Crystal  Case  Functional  Remark  0 K bond dissociation energy [eV]
Cl atom loss from gaseous Ge(SiCl3)Cl3 to form Ge(SiCl3)Cl2  -  r²SCAN-D4//ωB97X-D3(BJ)  not checked against measurements  3.75
H atom loss from gaseous MoH(CO) to form Mo(CO)  -  CCSD(T)//ωB97X-D3(BJ)  not checked against measurements  2.86
gas-phase dissociation ZrF2(NMe2) → ZrF(NMe2) + F  -  CCSD(T)//ωB97X-D3(BJ)  not checked against measurements; a ground state's spin is unsure  7.08
gas-phase dissociation W(vinyl)Cl5 → W(vinyl)Cl4 + Cl  -  ωB97M-V//ωB97X-D3(BJ)  not checked against measurements  1.70
the gas-phase dissociation BMe2(iPr) → BMe(iPr) + CH3  -  CCSD(T)//ωB97X-D3(BJ)  not checked against measurements  4.39
the gas-phase dissociation MgEt(OH) → MgEt + OH  -  CCSD(T)//ωB97X-D3(BJ)  not checked against measurements  4.81
the gas-phase dissociation AsCl2(NHMe) → AsCl(NHMe) + Cl  -  r²SCAN-D4//ωB97X-D3(BJ)  not checked against measurements  3.33
the gas-phase dissociation Ru(PhEt)(C4H6) → Ru(C4H6) + PhEt  PhEt: ethylbenzene, ligand: butadiene  r²SCAN-D4//ωB97X-D3(BJ)  not checked against measurements  3.18
unimolecular gas-phase decomposition of Fe(CO)(NO) to Fe(NO) + CO  -  CCSD(T)//ωB97X-D3(BJ)  not checked against measurements; some of this molecule's thresholds have a large triples correction; a ground state's spin is unsure  1.55
unimolecular gas-phase decomposition of Ta(OH)3 to Ta(OH)2 + OH  -  r²SCAN-D4//ωB97X-D3(BJ)  not checked against measurements; a ground state's spin is unsure  5.14
the gas-phase dissociation SnMe3(O2CH) → SnMe2(O2CH) + CH3  -  B2GP-PLYP-D3(BJ)//ωB97X-D3(BJ)  not checked against measurements  2.93
the gas-phase dissociation TeMe(NCO) → Te(NCO) + CH3  -  B2GP-PLYP-D3(BJ)//ωB97X-D3(BJ)  not checked against measurements  2.18
unimolecular gas-phase decomposition of Si(CF3)Cl2 to SiCl2 + CF3  -  B2GP-PLYP-D3(BJ)//ωB97X-D3(BJ)  not checked against measurements  1.69
unimolecular gas-phase decomposition of RuF(CO)2 to RuF(CO) + CO  -  CCSD(T)//ωB97X-D3(BJ)  not checked against measurements  2.22
gas-phase dissociation V(vinyl)Cl3 → V(vinyl)Cl2 + Cl  -  CCSD(T)//ωB97X-D3(BJ)  not checked against measurements; some of this molecule's thresholds have a large triples correction  3.37
the gas-phase dissociation W(O)H → WH + O  -  r²SCAN-D4//ωB97X-D3(BJ)  not checked against measurements  7.22
the gas-phase dissociation RuOBr2 → RuBr2 + O  -  B2GP-PLYP-D3(BJ)//ωB97X-D3(BJ)  not checked against measurements; a ground state's spin is unsure  4.83
gas-phase dissociation InMe2(OAc) → InMe2 + OAc  -  B2GP-PLYP-D3(BJ)//ωB97X-D3(BJ)  not checked against measurements  4.56
gas-phase dissociation BMe(NH3) → BMe + NH3  -  r²SCAN-D4//ωB97X-D3(BJ)  not checked against measurements  0.49
gas-phase dissociation CF3CH2 → CH2=CF2 + F  parent molecule: 2,2,2-trifluoroethyl radical  ωB97M-V//ωB97X-D3(BJ)  not checked against measurements  2.63
gas-phase dissociation AlCl(SMe) → AlCl + SMe  -  PBE0-D3(BJ)//ωB97X-D3(BJ)  not checked against measurements  1.89
gas-phase dissociation SbH2(OMe) → SbH2 + OCH3  -  ωB97M-V//ωB97X-D3(BJ)  not checked against measurements  2.65
gas-phase dissociation Ti(MeCp)Br3 → Ti(MeCp)Br2 + Br  -  r²SCAN-D4//ωB97X-D3(BJ)  not checked against measurements  3.25
the gas-phase dissociation BrF4 → BrF3 + F  -  ωB97M-V//ωB97X-D3(BJ)  not checked against measurements  1.07
gas-phase dissociation InCl(OiPr) → InCl + OiPr  -  PBE0-D3(BJ)//ωB97X-D3(BJ)  not checked against measurements  1.10
unimolecular gas-phase decomposition of Ir(OH)3 to Ir(OH)2 + OH  -  r²SCAN-D4//ωB97X-D3(BJ)  not checked against measurements; a ground state's spin is unsure  3.32
gas-phase dissociation Ti(allyl)Cl3 → TiCl3 + allyl  -  PBE0-D3(BJ)//ωB97X-D3(BJ)  not checked against measurements  1.72
the gas-phase dissociation CrO2F2 → CrO2F + F  -  r²SCAN-D4//ωB97X-D3(BJ)  not checked against measurements; the double hybrid and the other functionals disagree  4.77
the gas-phase dissociation SiF2(OiPr) → SiF2 + OiPr  -  PBE0-D3(BJ)//ωB97X-D3(BJ)  not checked against measurements  2.93
gas-phase dissociation n-C5H12 → nBu + CH3  parent molecule: pentane  r²SCAN-D4//ωB97X-D3(BJ)  not checked against measurements  3.39
gas-phase dissociation SiF3(OMe) → SiF2(OMe) + F  -  CCSD(T)//ωB97X-D3(BJ)  not checked against measurements  7.11
Cl atom loss from gaseous PbCl4 to form PbCl3  -  B2GP-PLYP-D3(BJ)//ωB97X-D3(BJ)  not checked against measurements  2.45